First-principles data

PBEsol+U+V run on Cu1 Fe2 Na2 O6 [No. 5], element: Fe finished: mean U by linear response = 6.84 eV, mean V to the ligands by linear response = 1.11 eV, d share of the valence-band top by PBEsol+U+V = 16 %
PBEsol+U+V run on F6 Li2 Mn1 V1 [No. 146], element: V finished: mean U by linear response = 5.88 eV, mean V to the ligands by linear response = 1.32 eV, d share of the valence-band top by PBEsol+U+V = 85 %
PBEsol+U+V run on CaMgMnN2 [P-3m1], element: Mn finished: mean U by linear response = 6.10 eV, mean V to the ligands by linear response = 0.70 eV, d share of the valence-band top by PBEsol+U+V = 24 %
PBEsol+U+V run on Fe2 Ge1 O5 [No. 1], element: Fe finished: mean U by linear response = 6.16 eV, mean V to the ligands by linear response = 1.02 eV, d share of the valence-band top by PBEsol+U+V = 13 %
PBEsol+U+V run on Li4 O4 Rh1 [No. 132], element: Rh finished: mean U by linear response = 5.06 eV, mean V to the ligands by linear response = 1.38 eV, d share of the valence-band top by PBEsol+U+V = 7 %
PBEsol+U+V run on SrCrCl4 [I4/mcm], element: Cr finished: mean U by linear response = 5.88 eV, mean V to the ligands by linear response = 0.45 eV, d share of the valence-band top by PBEsol+U+V = 6 %
PBEsol+U+V run on Mg5CoO6 [C2/m], element: Co finished: mean U by linear response = 6.80 eV, mean V to the ligands by linear response = 0.73 eV, d share of the valence-band top by PBEsol+U+V = 15 %
PBEsol+U+V run on CrSbO4 [I41md], element: Cr finished: mean U by linear response = 6.70 eV, mean V to the ligands by linear response = 1.20 eV, d share of the valence-band top by PBEsol+U+V = 14 %
PBEsol+U+V run on Ni7 O8 [No. 225], element: Ni finished: mean U by linear response = 7.98 eV, mean V to the ligands by linear response = 0.81 eV, d share of the valence-band top by PBEsol+U+V = 15 %
PBEsol+U+V run on Al1 O4 V2 [No. 109], element: V finished: mean U by linear response = 6.31 eV, mean V to the ligands by linear response = 1.02 eV, d share of the valence-band top by PBEsol+U+V = 83 %
PBEsol+U+V run on Ag1 Fe1 Mn2 Se4 [No. 121], element: Fe finished: mean U by linear response = 5.53 eV, mean V to the ligands by linear response = 0.42 eV, d share of the valence-band top by PBEsol+U+V = 24 %
PBEsol+U+V run on Ac2 Ni1 O6 Pd1 [No. 148], element: Ni finished: mean U by linear response = 8.64 eV, mean V to the ligands by linear response = 0.95 eV, d share of the valence-band top by PBEsol+U+V = 7 %
PBEsol+U+V run on Ca4 Co1 O5 [No. 166], element: Co finished: mean U by linear response = 6.90 eV, mean V to the ligands by linear response = 0.65 eV, d share of the valence-band top by PBEsol+U+V = 9 %
PBEsol+U+V run on NiMn2(BO3)2 [P21212], element: Mn finished: mean U by linear response = 6.21 eV, mean V to the ligands by linear response = 0.65 eV, d share of the valence-band top by PBEsol+U+V = 26 %
PBEsol+U+V run on Fe3 O4 [No. 74], element: Fe finished: mean U by linear response = 6.56 eV, mean V to the ligands by linear response = 1.03 eV, d share of the valence-band top by PBEsol+U+V = 26 %
PBEsol+U+V run on Cl3 Co1 Cs1 [No. 221], element: Co finished: mean U by linear response = 6.51 eV, mean V to the ligands by linear response = 0.38 eV, d share of the valence-band top by PBEsol+U+V = 1 %
PBEsol+U+V run on Cu1 K1 Mn2 O6 [No. 12], element: Cu finished: mean U by linear response = 8.72 eV, mean V to the ligands by linear response = 1.12 eV, d share of the valence-band top by PBEsol+U+V = 8 %
PBEsol+U+V run on Cl6 Fe1 Ni1 Rb2 [No. 123], element: Ni finished: mean U by linear response = 6.86 eV, mean V to the ligands by linear response = 0.41 eV, d share of the valence-band top by PBEsol+U+V = 1 %
PBEsol+U+V run on Cl3 W1 [No. 148], element: W finished: mean U by linear response = 3.13 eV, mean V to the ligands by linear response = 0.21 eV, d share of the valence-band top by PBEsol+U+V = 59 %
PBEsol+U+V run on Rb2NiPdF6 [P4/mmm], element: Pd finished: mean U by linear response = 5.93 eV, mean V to the ligands by linear response = 1.37 eV, d share of the valence-band top by PBEsol+U+V = 33 %
PBEsol+U+V run on corundum-type Co2O3, element: Co finished: mean U by linear response = 8.66 eV, mean V to the ligands by linear response = 1.21 eV, d share of the valence-band top by PBEsol+U+V = 10 %
PBEsol+U+V run on Co1 O3 Ti1 [No. 161], element: Co finished: mean U by linear response = 7.56 eV, mean V to the ligands by linear response = 0.90 eV, d share of the valence-band top by PBEsol+U+V = 21 %
PBEsol+U+V run on Cu1 I1 Mn1 Se1 [No. 129], element: Mn finished: mean U by linear response = 5.20 eV, mean V to the ligands by linear response = 0.13 eV, d share of the valence-band top by PBEsol+U+V = 50 %
PBEsol+U+V run on Li4 Mn3 O8 [No. 22], element: Mn finished: mean U by linear response = 7.35 eV, mean V to the ligands by linear response = 1.21 eV, d share of the valence-band top by PBEsol+U+V = 5 %
PBEsol+U+V run on β-LiFePO4, element: Fe finished: mean U by linear response = 7.48 eV, mean V to the ligands by linear response = 0.99 eV, d share of the valence-band top by PBEsol+U+V = 18 %
PBEsol+U+V run on C1 O3 V1 [No. 167], element: V finished: mean U by linear response = 6.60 eV, mean V to the ligands by linear response = 1.04 eV, d share of the valence-band top by PBEsol+U+V = 65 %
PBEsol+U+V run on Ni2 O4 Pt1 [No. 65], element: Ni finished: mean U by linear response = 7.54 eV, mean V to the ligands by linear response = 0.72 eV, d share of the valence-band top by PBEsol+U+V = 23 %
PBEsol+U+V run on Mg1 O3 V1 [No. 141], element: V finished: mean U by linear response = 5.95 eV, mean V to the ligands by linear response = 1.29 eV, d share of the valence-band top by PBEsol+U+V = 54 %
PBEsol+U+V run on Al2 F9 Fe1 Rb1 [No. 65], element: Fe finished: mean U by linear response = 7.12 eV, mean V to the ligands by linear response = 1.26 eV, d share of the valence-band top by PBEsol+U+V = 92 %
PBEsol+U+V run on O4 Si1 V2 [No. 227], element: V finished: mean U by linear response = 6.18 eV, mean V to the ligands by linear response = 0.86 eV, d share of the valence-band top by PBEsol+U+V = 76 %
PBEsol+U+V run on Mg2 O3 V1 [No. 44], element: V finished: mean U by linear response = 5.94 eV, mean V to the ligands by linear response = 0.82 eV, d share of the valence-band top by PBEsol+U+V = 76 %
PBEsol+U+V run on rhombohedral LaFeO3, element: Fe finished: mean U by linear response = 6.20 eV, mean V to the ligands by linear response = 0.95 eV, d share of the valence-band top by PBEsol+U+V = 12 %